Simulation summary

Calculations on P4/nmm CuMnAs(100) on P-3m1 SrZn2As2(0001) with r2SCAN+rVV10 with HSE06 band edges (remark: this method failed a lab check: a barrier's change between two metals on one substrate) yield an n-SBH of 0.603 eV and a p-SBH of 0.484 eV.
Calculations on I41md NbP(001) on Pnma CaMnO3(010) with r2SCAN+rVV10 with HSE06 band edges (remark: this method failed a lab check: a barrier's change between two metals on one substrate) yield an n-SBH of -0.378 eV and a p-SBH of 2.29 eV.
With r2SCAN+rVV10 with HSE06 band edges, we obtain for ScPt(110) on AlN(10$\bar{1}$0) (remark: this method failed a lab check: a barrier's change between two metals on one substrate) an n-SBH of 2.83 eV and a p-SBH of 2.81 eV.
With r2SCAN+rVV10 with HSE06 band edges, we obtain for Nb(110) on BaTiSi$_3$O$_9$(0001) (remark: this method failed a lab check: a barrier's change between two metals on one substrate) an n-SBH of 0.951 eV and a p-SBH of 4.12 eV.
Calculations on the Sc$_3$Si$_5$/GaAs(001) contact with r2SCAN with HSE06 band edges (remark: this method failed a lab check: a barrier's change between two contacts on one III–V crystal; this method failed a lab check: a barrier's change between two nitrides or other such compounds on Si or Ge) yield an n-SBH of 0.352 eV and a p-SBH of 0.874 eV.
Calculations on Au(111) on BaTe(100) with r2SCAN+rVV10 with HSE06 band edges (remark: this method failed a lab check: a barrier's change between two metals on one substrate) yield an n-SBH of 0.816 eV and a p-SBH of 1.23 eV.
With r2SCAN+rVV10 with HSE06 band edges, we obtain for Ag(110) on Ga$_2$S$_3$(010) (remark: this method failed a lab check: a barrier's change between two metals on one substrate) an n-SBH of 1.21 eV and a p-SBH of 1.76 eV.
Calculations on RuAl(110)/rock salt-structured NaF(110) with r2SCAN+rVV10 with HSE06 band edges yield an n-SBH of 3.07 eV.
Calculations on hexagonal NbN(10$\bar{1}$0) on ZnCr$_2$O$_4$(100) with r2SCAN+rVV10 with HSE06 band edges (remark: this method failed a lab check: a barrier's change between two metals on one substrate) yield an n-SBH of 1.76 eV and a p-SBH of 2.49 eV.
Calculations on Pm-3m CuAu3(111) on C2/c SnNb2O6(100) with r2SCAN+rVV10 with HSE06 band edges (remark: this method failed a lab check: a barrier's change between two metals on one substrate) yield an n-SBH of 0.939 eV and a p-SBH of 1.54 eV.
With r2SCAN+rVV10 with HSE06 band edges, we obtain for Pt(111) on SrTe(100) (remark: this method failed a lab check: a barrier's change between two metals on one substrate) an n-SBH of 1.00 eV and a p-SBH of 1.19 eV.
Calculations on W$_5$Si$_3$(110) on AlInAs$_2$(100) [zincblende (110)] with r2SCAN+rVV10 with HSE06 band edges (remark: this method failed a lab check: a barrier's change between two metals on one substrate) yield an n-SBH of 0.393 eV and a p-SBH of 1.01 eV.